{"formula": "rhombohedral MgNiO3", "sg": "No. 148", "case": "valence-band holes", "xc": "r²SCAN+U + SOC", "S at carrier concentration 1e+18 cm⁻³ and T = 300 K [μV/K]": 812, "S at carrier concentration 1e+19 cm⁻³ and T = 300 K [μV/K]": 614, "S at carrier concentration 1e+20 cm⁻³ and T = 300 K [μV/K]": 416, "S at carrier concentration 1e+21 cm⁻³ and T = 300 K [μV/K]": 219}
{"formula": "CdI2-type Se2Zr", "case": "valence-band holes", "xc": "r²SCAN + SOC", "remark": "The undoped crystal's own electrons and holes change the coefficient by 10 μV/K or more up to 10¹⁹ per cm³ at 600 K and up to 10¹⁹ at 900 K, and the second set's often at heavier doping and lower temperature too. Those values hang on the gap, and on giving electrons and holes the same relaxation time. r2SCAN usually makes a gap too narrow. HSE06 gives these bands a gap of 0.80 eV", "S at carrier concentration 1e+18 cm⁻³ and T = 300 K [μV/K]": 479, "S at carrier concentration 1e+19 cm⁻³ and T = 300 K [μV/K]": 288, "S at carrier concentration 1e+20 cm⁻³ and T = 300 K [μV/K]": 128, "S at carrier concentration 1e+21 cm⁻³ and T = 300 K [μV/K]": 33}
{"formula": "monoclinic O6SrTa2", "sg": "No. 12", "case": "valence-band holes", "xc": "HSE06 + SOC", "S at carrier concentration 1e+18 cm⁻³ and T = 300 K [μV/K]": 665, "S at carrier concentration 1e+19 cm⁻³ and T = 300 K [μV/K]": 468, "S at carrier concentration 1e+20 cm⁻³ and T = 300 K [μV/K]": 284, "S at carrier concentration 1e+21 cm⁻³ and T = 300 K [μV/K]": 150}
{"formula": "cubic CdMg3Se4", "sg": "No. 215", "case": "valence-band holes", "xc": "r²SCAN + SOC", "S at carrier concentration 1e+18 cm⁻³ and T = 300 K [μV/K]": 588, "S at carrier concentration 1e+19 cm⁻³ and T = 300 K [μV/K]": 391, "S at carrier concentration 1e+20 cm⁻³ and T = 300 K [μV/K]": 204, "S at carrier concentration 1e+21 cm⁻³ and T = 300 K [μV/K]": 74}
{"formula": "half-Heusler AuScSn", "sg": "No. 216", "case": "valence-band holes", "xc": "HSE06 + SOC", "S at carrier concentration 1e+18 cm⁻³ and T = 300 K [μV/K]": 140, "S at carrier concentration 1e+19 cm⁻³ and T = 300 K [μV/K]": 259, "S at carrier concentration 1e+20 cm⁻³ and T = 300 K [μV/K]": 104, "S at carrier concentration 1e+21 cm⁻³ and T = 300 K [μV/K]": 26}
{"formula": "orthorhombic Ag2Cl4Pd", "sg": "No. 64", "case": "valence-band holes", "xc": "r²SCAN + SOC", "remark": "The undoped crystal's own electrons and holes change the coefficient by 10 μV/K or more up to 10¹⁸ per cm³ at 900 K, and the second set's often at heavier doping and lower temperature too. Those values hang on the gap, and on giving electrons and holes the same relaxation time. r2SCAN usually makes a gap too narrow. HSE06 gives these bands a gap of 2.32 eV", "S at carrier concentration 1e+18 cm⁻³ and T = 300 K [μV/K]": 575, "S at carrier concentration 1e+19 cm⁻³ and T = 300 K [μV/K]": 380, "S at carrier concentration 1e+20 cm⁻³ and T = 300 K [μV/K]": 206, "S at carrier concentration 1e+21 cm⁻³ and T = 300 K [μV/K]": 92}
{"formula": "CaMg2(SO4)3", "sg": "P63/m", "case": "electrons", "xc": "r²SCAN + SOC", "S at carrier concentration 1e+18 cm⁻³ and T = 300 K [μV/K]": -444, "S at carrier concentration 1e+19 cm⁻³ and T = 300 K [μV/K]": -250, "S at carrier concentration 1e+20 cm⁻³ and T = 300 K [μV/K]": -90, "S at carrier concentration 1e+21 cm⁻³ and T = 300 K [μV/K]": -19}
{"formula": "tetragonal O7Pb3Ti2", "sg": "No. 139", "case": "conduction-band electrons", "xc": "r²SCAN + SOC", "S at carrier concentration 1e+18 cm⁻³ and T = 300 K [μV/K]": -569, "S at carrier concentration 1e+19 cm⁻³ and T = 300 K [μV/K]": -371, "S at carrier concentration 1e+20 cm⁻³ and T = 300 K [μV/K]": -174, "S at carrier concentration 1e+21 cm⁻³ and T = 300 K [μV/K]": -30}
{"formula": "PbFCl-type FNdS", "case": "conduction-band electrons", "xc": "HSE06", "S at carrier concentration 1e+18 cm⁻³ and T = 300 K [μV/K]": -382, "S at carrier concentration 1e+19 cm⁻³ and T = 300 K [μV/K]": -194, "S at carrier concentration 1e+20 cm⁻³ and T = 300 K [μV/K]": -58}
{"formula": "monoclinic NaLiSi2O5·2H2O", "sg": "No. 15", "case": "valence-band holes", "xc": "HSE06 + SOC", "S at carrier concentration 1e+18 cm⁻³ and T = 300 K [μV/K]": 728, "S at carrier concentration 1e+19 cm⁻³ and T = 300 K [μV/K]": 530, "S at carrier concentration 1e+20 cm⁻³ and T = 300 K [μV/K]": 336, "S at carrier concentration 1e+21 cm⁻³ and T = 300 K [μV/K]": 164}
{"formula": "hexagonal Al2CaO4", "case": "conduction-band electrons", "xc": "r²SCAN + SOC", "S at carrier concentration 1e+18 cm⁻³ and T = 300 K [μV/K]": -390, "S at carrier concentration 1e+19 cm⁻³ and T = 300 K [μV/K]": -201, "S at carrier concentration 1e+20 cm⁻³ and T = 300 K [μV/K]": -61}
{"formula": "rhombohedral Cd5S4Se", "sg": "No. 160", "case": "conduction-band electrons", "xc": "r²SCAN + SOC", "S at carrier concentration 1e+18 cm⁻³ and T = 300 K [μV/K]": -251, "S at carrier concentration 1e+19 cm⁻³ and T = 300 K [μV/K]": -91, "S at carrier concentration 1e+20 cm⁻³ and T = 300 K [μV/K]": -27}
{"formula": "orthorhombic F10In3Tl", "sg": "No. 51", "case": "valence-band holes", "xc": "r²SCAN + SOC", "remark": "The holes are so heavy that they may hop rather than move in bands, which the calculation assumes", "S at carrier concentration 1e+18 cm⁻³ and T = 300 K [μV/K]": 754, "S at carrier concentration 1e+19 cm⁻³ and T = 300 K [μV/K]": 556, "S at carrier concentration 1e+20 cm⁻³ and T = 300 K [μV/K]": 358, "S at carrier concentration 1e+21 cm⁻³ and T = 300 K [μV/K]": 162}
{"formula": "orthorhombic Ca3LaNP2", "sg": "No. 71", "case": "conduction-band electrons", "xc": "HSE06 + SOC", "S at carrier concentration 1e+18 cm⁻³ and T = 300 K [μV/K]": -394, "S at carrier concentration 1e+19 cm⁻³ and T = 300 K [μV/K]": -204, "S at carrier concentration 1e+20 cm⁻³ and T = 300 K [μV/K]": -63}
{"formula": "monoclinic C3N6Sc2", "sg": "No. 12", "case": "conduction-band electrons", "xc": "HSE06 + SOC", "S at carrier concentration 1e+18 cm⁻³ and T = 300 K [μV/K]": -594, "S at carrier concentration 1e+19 cm⁻³ and T = 300 K [μV/K]": -396, "S at carrier concentration 1e+20 cm⁻³ and T = 300 K [μV/K]": -198, "S at carrier concentration 1e+21 cm⁻³ and T = 300 K [μV/K]": -38}
{"formula": "Rb2Ba3Cu2Sb2S10", "sg": "C2/m", "case": "electrons", "xc": "HSE06 + SOC", "S at carrier concentration 1e+18 cm⁻³ and T = 300 K [μV/K]": -556, "S at carrier concentration 1e+19 cm⁻³ and T = 300 K [μV/K]": -360, "S at carrier concentration 1e+20 cm⁻³ and T = 300 K [μV/K]": -174, "S at carrier concentration 1e+21 cm⁻³ and T = 300 K [μV/K]": -48}
{"formula": "trigonal LaO6ScTe", "sg": "No. 163", "case": "valence-band holes", "xc": "r²SCAN + SOC", "S at carrier concentration 1e+18 cm⁻³ and T = 300 K [μV/K]": 711, "S at carrier concentration 1e+19 cm⁻³ and T = 300 K [μV/K]": 513, "S at carrier concentration 1e+20 cm⁻³ and T = 300 K [μV/K]": 316, "S at carrier concentration 1e+21 cm⁻³ and T = 300 K [μV/K]": 135}
{"formula": "monoclinic BaCl2·2H2O", "sg": "No. 14", "case": "conduction-band electrons", "xc": "HSE06 + SOC", "S at carrier concentration 1e+18 cm⁻³ and T = 300 K [μV/K]": -378, "S at carrier concentration 1e+19 cm⁻³ and T = 300 K [μV/K]": -190, "S at carrier concentration 1e+20 cm⁻³ and T = 300 K [μV/K]": -55}
{"formula": "LaPdSb", "sg": "P63/mmc", "case": "holes", "xc": "HSE06 + SOC", "S at carrier concentration 1e+18 cm⁻³ and T = 300 K [μV/K]": -23, "S at carrier concentration 1e+19 cm⁻³ and T = 300 K [μV/K]": -22, "S at carrier concentration 1e+20 cm⁻³ and T = 300 K [μV/K]": -5}
{"formula": "Ba(OH)I", "sg": "Pnma", "case": "holes", "xc": "r²SCAN + SOC", "S at carrier concentration 1e+18 cm⁻³ and T = 300 K [μV/K]": 537, "S at carrier concentration 1e+19 cm⁻³ and T = 300 K [μV/K]": 343, "S at carrier concentration 1e+20 cm⁻³ and T = 300 K [μV/K]": 176, "S at carrier concentration 1e+21 cm⁻³ and T = 300 K [μV/K]": 93}
{"formula": "Sn2Te5", "sg": "C2/m", "case": "holes", "xc": "r²SCAN + SOC", "remark": "The undoped crystal's own electrons and holes change the coefficient by 10 μV/K or more up to 10¹⁸ per cm³ at 300 K, up to 10¹⁹ at 600 K and up to 10¹⁹ at 900 K, and the second set's often at heavier doping and lower temperature too. Those values hang on the gap, and on giving electrons and holes the same relaxation time. r2SCAN usually makes a gap too narrow. HSE06 gives these bands a gap of 0.32 eV", "S at carrier concentration 1e+18 cm⁻³ and T = 300 K [μV/K]": 272, "S at carrier concentration 1e+19 cm⁻³ and T = 300 K [μV/K]": 122, "S at carrier concentration 1e+20 cm⁻³ and T = 300 K [μV/K]": 33}
{"formula": "orthorhombic AlLa3O6", "sg": "No. 36", "case": "conduction-band electrons", "xc": "HSE06 + SOC", "S at carrier concentration 1e+18 cm⁻³ and T = 300 K [μV/K]": -542, "S at carrier concentration 1e+19 cm⁻³ and T = 300 K [μV/K]": -348, "S at carrier concentration 1e+20 cm⁻³ and T = 300 K [μV/K]": -189, "S at carrier concentration 1e+21 cm⁻³ and T = 300 K [μV/K]": -94}
{"formula": "monoclinic As2BK3", "sg": "No. 15", "case": "conduction-band electrons", "xc": "HSE06 + SOC", "S at carrier concentration 1e+18 cm⁻³ and T = 300 K [μV/K]": -499, "S at carrier concentration 1e+19 cm⁻³ and T = 300 K [μV/K]": -310, "S at carrier concentration 1e+20 cm⁻³ and T = 300 K [μV/K]": -160, "S at carrier concentration 1e+21 cm⁻³ and T = 300 K [μV/K]": -49}
{"formula": "triclinic CeHf3O8", "sg": "No. 2", "case": "valence-band holes", "xc": "HSE06 + SOC", "S at carrier concentration 1e+18 cm⁻³ and T = 300 K [μV/K]": 695, "S at carrier concentration 1e+19 cm⁻³ and T = 300 K [μV/K]": 497, "S at carrier concentration 1e+20 cm⁻³ and T = 300 K [μV/K]": 301, "S at carrier concentration 1e+21 cm⁻³ and T = 300 K [μV/K]": 121}
{"formula": "tetragonal Cl7Cs3Mg2", "sg": "No. 139", "case": "conduction-band electrons", "xc": "HSE06 + SOC", "S at carrier concentration 1e+18 cm⁻³ and T = 300 K [μV/K]": -390, "S at carrier concentration 1e+19 cm⁻³ and T = 300 K [μV/K]": -201, "S at carrier concentration 1e+20 cm⁻³ and T = 300 K [μV/K]": -64}
{"formula": "rhombohedral Al4As4SeZn", "sg": "No. 160", "case": "valence-band holes", "xc": "HSE06 + SOC", "S at carrier concentration 1e+18 cm⁻³ and T = 300 K [μV/K]": 432, "S at carrier concentration 1e+19 cm⁻³ and T = 300 K [μV/K]": 240, "S at carrier concentration 1e+20 cm⁻³ and T = 300 K [μV/K]": 97, "S at carrier concentration 1e+21 cm⁻³ and T = 300 K [μV/K]": 39}
{"formula": "rock-salt BiY", "case": "conduction-band electrons", "xc": "HSE06 + SOC", "S at carrier concentration 1e+18 cm⁻³ and T = 300 K [μV/K]": -7, "S at carrier concentration 1e+19 cm⁻³ and T = 300 K [μV/K]": -7, "S at carrier concentration 1e+20 cm⁻³ and T = 300 K [μV/K]": -7, "S at carrier concentration 1e+21 cm⁻³ and T = 300 K [μV/K]": -8}
{"formula": "Ca4Al6O12S", "sg": "I-43m", "case": "holes", "xc": "HSE06 + SOC", "remark": "The holes are so heavy that they may hop rather than move in bands, which the calculation assumes", "S at carrier concentration 1e+18 cm⁻³ and T = 300 K [μV/K]": 805, "S at carrier concentration 1e+19 cm⁻³ and T = 300 K [μV/K]": 607, "S at carrier concentration 1e+20 cm⁻³ and T = 300 K [μV/K]": 408, "S at carrier concentration 1e+21 cm⁻³ and T = 300 K [μV/K]": 204}
{"formula": "orthorhombic PSY", "sg": "No. 62", "case": "conduction-band electrons", "xc": "r²SCAN + SOC", "remark": "The undoped crystal's own electrons and holes change the coefficient by 10 μV/K or more up to 10¹⁸ per cm³ at 600 K and up to 10¹⁹ at 900 K, and the second set's often at heavier doping and lower temperature too. Those values hang on the gap, and on giving electrons and holes the same relaxation time. r2SCAN usually makes a gap too narrow. HSE06 gives these bands a gap of 0.89 eV", "S at carrier concentration 1e+18 cm⁻³ and T = 300 K [μV/K]": -474, "S at carrier concentration 1e+19 cm⁻³ and T = 300 K [μV/K]": -276, "S at carrier concentration 1e+20 cm⁻³ and T = 300 K [μV/K]": -91, "S at carrier concentration 1e+21 cm⁻³ and T = 300 K [μV/K]": -19}
{"formula": "BaGa2As2O7", "sg": "R32", "case": "holes", "xc": "r²SCAN + SOC", "S at carrier concentration 1e+18 cm⁻³ and T = 300 K [μV/K]": 758, "S at carrier concentration 1e+19 cm⁻³ and T = 300 K [μV/K]": 560, "S at carrier concentration 1e+20 cm⁻³ and T = 300 K [μV/K]": 366, "S at carrier concentration 1e+21 cm⁻³ and T = 300 K [μV/K]": 189}
{"formula": "orthorhombic Mg3N4W", "sg": "No. 31", "case": "valence-band holes", "xc": "HSE06 + SOC", "S at carrier concentration 1e+18 cm⁻³ and T = 300 K [μV/K]": 682, "S at carrier concentration 1e+19 cm⁻³ and T = 300 K [μV/K]": 484, "S at carrier concentration 1e+20 cm⁻³ and T = 300 K [μV/K]": 291, "S at carrier concentration 1e+21 cm⁻³ and T = 300 K [μV/K]": 132}
{"formula": "orthorhombic Mg2S2SeZn", "sg": "No. 36", "case": "valence-band holes", "xc": "r²SCAN + SOC", "S at carrier concentration 1e+18 cm⁻³ and T = 300 K [μV/K]": 590, "S at carrier concentration 1e+19 cm⁻³ and T = 300 K [μV/K]": 394, "S at carrier concentration 1e+20 cm⁻³ and T = 300 K [μV/K]": 210, "S at carrier concentration 1e+21 cm⁻³ and T = 300 K [μV/K]": 78}